{"compound": "Ge2SbInS5", "space_group": "P3m1, No. 156", "method": "rev-vdW-DF2", "effective mass of electrons [m_0]": 0.43}
{"compound": "AgAuSc2O4", "space_group": "P-6m2, No. 187", "method": "revPBE", "effective mass of electrons [m_0]": 0.66}
{"compound": "Al2TaVO8", "space_group": "Cm", "method": "r²SCAN+rVV10", "remark": "doubtful", "effective mass of electrons [m_0]": 3.38}
{"compound": "Li5AuCl6", "space_group": "C2/m, No. 12", "method": "revPBE+D3", "effective mass of electrons [m_0]": 0.93}
{"compound": "TlScSSe", "space_group": "R3m, No. 160", "method": "DFT-PBEsol", "effective mass of electrons [m_0]": 1.08}
{"compound": "ordered Mo0.25W0.75S0.5Se1.5", "system": "freestanding sheet, in-plane strain: +2%, biaxial", "method": "DFT-PBE", "effective mass of electrons [m_0]": 0.36}
{"compound": "SnSi5C6", "space_group": "Cm, No. 8", "system": "-1.2% equibiaxial strain in (001)", "method": "GFN1-xTB (tight binding)", "effective mass of electrons [m_0]": 0.44}
{"compound": "ordered Mg0.8Zn0.2S", "space_group": "C2/m, No. 12", "method": "DFT-PBE", "effective mass of electrons [m_0]": 0.36}
{"compound": "ordered Sc0.875In0.125N", "space_group": "C2/m, No. 12", "system": "ε_[010] = +0.75%, uniaxial", "method": "DFT-PBE", "effective mass of electrons [m_0]": 0.29}
{"compound": "YScInN3", "space_group": "Cmcm", "method": "RPBE", "effective mass of electrons [m_0]": 0.41}
{"compound": "Zn6S5Se", "space_group": "P3m1, No. 156", "system": "-0.75% equibiaxial strain in (0001)", "method": "DFT-PBEsol", "effective mass of electrons [m_0]": 0.16}
{"compound": "LuYAl2O6", "space_group": "P4/mmm, No. 123", "system": "under 16 GPa pressure", "method": "DFT-PBEsol", "effective mass of electrons [m_0]": 0.43}